PET-MAD-S 1.6 (machine-learned potential) run on AgPtCu2 (space group P2/c), +2% biaxial strain in the (001) plane, other dimensions held finished: strain energy E_s = 11.16 meV atom⁻¹, average of the two in-plane principal stresses (tension taken as positive) = 5.921 GPa
PET-MAD-S 1.6 (machine-learned potential) run on FrAgSnCl₂F₄ (space group C2), biaxially strained by +1.6% in the (001) plane finished: strain energy E_s = 1.170 meV atom⁻¹, average of the two in-plane principal stresses (tension taken as positive) = 0.444 GPa
PET-OMat-S (machine-learned potential) run on Heusler MnCo₂Si, biaxially strained by +1.6% in the (001) plane finished: strain energy E_s = 4.298 meV atom⁻¹, average of the two in-plane principal stresses (tension taken as positive) = 3.970 GPa
PET-MAD-S 1.6 (machine-learned potential) run on α-quartz GeO₂ (space group P3₁21), uniaxially strained by -3% along [0001], zero transverse strain finished: strain energy E_s = 4.417 meV atom⁻¹, applied uniaxial stress (σ > 0 for tension) = -3.591 GPa
GFN1-xTB (tight binding) run on alpha-Ti (space group P63/mmc), -0.5% biaxial strain in the (11-20) plane finished: strain energy E_s = 0.121 meV atom⁻¹, average of the two in-plane principal stresses (tension taken as positive) = -1.198 GPa
PET-OMat-S (machine-learned potential) run on Ta2B (space group I4/mcm), +3% uniaxial strain along [100], other dimensions held finished: strain energy E_s = 17.86 meV atom⁻¹, applied uniaxial stress (σ > 0 for tension) = 13.54 GPa
PET-MAD-S 1.6+D3(BJ) (machine-learned potential) run on BaLa₂Nb₂O₉ (space group I4/mmm), uniaxially strained by +1% along [100], zero transverse strain finished: strain energy E_s = 1.250 meV atom⁻¹, applied uniaxial stress (σ > 0 for tension) = 2.842 GPa
PET-OMat-S (machine-learned potential) run on double perovskite NaLa₂TaO₆, (100) biaxial strain, ε_∥ = +2.4%, ε_⊥ = 0 finished: strain energy E_s = 11.32 meV atom⁻¹, average of the two in-plane principal stresses (tension taken as positive) = 4.927 GPa
MACE-MPA-0 (machine-learned potential) run on Ti₂Cu₃ (space group Cmcm), [001], [100] shear strain component = +4.5% finished: strain energy E_s = 5.302 meV atom⁻¹, shearing stress = 2.665 GPa
MACE-MPA-0 (machine-learned potential) run on SnHg₃Se₄ (space group I4̄2m), uniaxial strain ε = +1% along [100] finished: strain energy E_s = 0.094 meV atom⁻¹, applied uniaxial stress (σ > 0 for tension) = 0.102 GPa
MACE-MPA-0 (machine-learned potential) run on CsTiI₃ (space group P6₃/mmc), biaxially strained by +2% in the (101̄0) plane finished: strain energy E_s = 2.462 meV atom⁻¹, average of the two in-plane principal stresses (tension taken as positive) = 0.449 GPa
EAM (force field) run on Ta₁₁W (space group Cmmm), biaxially strained by +4.5% in the (001) plane finished: strain energy E_s = 53.19 meV atom⁻¹, average of the two in-plane principal stresses (tension taken as positive) = 10.56 GPa
EAM (force field) run on Ta₂Ni₃ (space group P4/nmm), biaxially strained by -1% in the (001) plane (remark: doubtful: it relaxed to a cell whose proportions differ from the given one's by over 8%) finished: strain energy E_s = 0.864 meV atom⁻¹, average of the two in-plane principal stresses (tension taken as positive) = -1.013 GPa
SevenNet-l3i5 (machine-learned potential) run on Nb₅Ag (space group Cmmm), uniaxial strain ε = +0.8% along [001] finished: strain energy E_s = 0.173 meV atom⁻¹, applied uniaxial stress (σ > 0 for tension) = 0.382 GPa
MACE-MPA-0 (machine-learned potential) run on NiSiP₂ (space group P4̄m2), biaxially strained by -1% in the (001) plane finished: strain energy E_s = 0.546 meV atom⁻¹, average of the two in-plane principal stresses (tension taken as positive) = -0.499 GPa
PET-MAD-S 1.6 (machine-learned potential) run on RuIr3O8 (space group Immm), -1% biaxial strain in the (100) plane finished: strain energy E_s = 2.872 meV atom⁻¹, average of the two in-plane principal stresses (tension taken as positive) = -4.458 GPa
DFT-PBEsol run on SnSb₂O₆ (space group C2/c), (001) biaxial strain, ε_∥ = -2.4%, ε_⊥ = 0 finished: strain energy E_s = 14.03 meV atom⁻¹, average of the two in-plane principal stresses (tension taken as positive) = -7.237 GPa
SevenNet-l3i5 (machine-learned potential) run on Ti₆C₃N₂ (space group C2/m), biaxially strained by -1% in the (010) plane finished: strain energy E_s = 3.084 meV atom⁻¹, average of the two in-plane principal stresses (tension taken as positive) = -4.558 GPa
DFT-r2SCAN run on TaRh₅ (space group Cmmm), (010) biaxial strain, ε_∥ = +1%, ε_⊥ = 0 (remark: doubtful) finished: strain energy E_s = 5.428 meV atom⁻¹
DFT (LDA) run on Ge₂Bi₂S₅ (space group P3̄m1), biaxially strained by -1.2% in the (0001) plane finished: strain energy E_s = 2.450 meV atom⁻¹, average of the two in-plane principal stresses (tension taken as positive) = -1.433 GPa
GFN1-xTB (tight binding) run on GaAl5As6 (space group Pmm2), +2.4% biaxial strain in the (001) plane finished: strain energy E_s = 5.671 meV atom⁻¹, average of the two in-plane principal stresses (tension taken as positive) = 1.657 GPa
SevenNet-l3i5 (machine-learned potential) run on 6H-ZnS (space group P63mc), -3% uniaxial strain along [11-20] finished: strain energy E_s = 4.792 meV atom⁻¹, applied uniaxial stress (σ > 0 for tension) = -2.529 GPa
rigid-ion Morse (force field) run on akimotoite (MgSiO₃), uniaxial strain ε = -1.5% along [11̄00] finished: strain energy E_s = 1.465 meV atom⁻¹, applied uniaxial stress (σ > 0 for tension) = -3.548 GPa
CHGNet 0.3.0 (machine-learned potential) run on MgZnCo₄S₈ (space group F4̄3m), biaxially strained by -1% in the (111) plane finished: strain energy E_s = 1.295 meV atom⁻¹, average of the two in-plane principal stresses (tension taken as positive) = -1.143 GPa
MACE-MPA-0 (machine-learned potential) run on PtAg₃ (space group Pm3̄m), [001], [110] shear strain component = +1.2% finished: strain energy E_s = 0.429 meV atom⁻¹, shearing stress = 0.664 GPa
SCAN run on Pb₃SnSe₃Te (space group Amm2), biaxially strained by -3% in the (001) plane (remark: doubtful: this method may have relaxed the cell to another structure than the given one) finished: strain energy E_s = 15.54 meV atom⁻¹, average of the two in-plane principal stresses (tension taken as positive) = -3.033 GPa
DFT-PBEsol run on wurtzite-stannite Ag₂HgSnSe₄, uniaxially strained by +3% along [010], zero transverse strain finished: strain energy E_s = 5.004 meV atom⁻¹, applied uniaxial stress (σ > 0 for tension) = 1.975 GPa
DFT-r2SCAN run on TaW₃Mo₄Ru₄Pt₄ (space group Immm), (001) biaxial strain, ε_∥ = -4.5%, ε_⊥ = 0 (remark: doubtful) finished: strain energy E_s = 150.1 meV atom⁻¹
DFT-PBEsol run on Mg₄SiGeO₈ (space group F4̄3m), (001) biaxial strain, ε_∥ = +1.5%, ε_⊥ = 0 (remark: doubtful: two programs disagree under PBEsol) finished: strain energy E_s = 5.062 meV atom⁻¹
MACE-MPA-0 (machine-learned potential) run on Y₆WO₁₂ (space group R3̄), uniaxial strain ε = +2% along [0001] finished: strain energy E_s = 3.229 meV atom⁻¹, applied uniaxial stress (σ > 0 for tension) = 3.598 GPa
DFT-r2SCAN run on Pt₃In₂ (space group P6₃/mmc), uniaxially strained by -3% along [11̄00], zero transverse strain finished: strain energy E_s = 16.01 meV atom⁻¹, applied uniaxial stress (σ > 0 for tension) = -9.612 GPa
DFT-r2SCAN run on Hf4ZrN4 (space group I4/m), -1% biaxial strain in the (001) plane finished: strain energy E_s = 3.285 meV atom⁻¹, average of the two in-plane principal stresses (tension taken as positive) = -3.648 GPa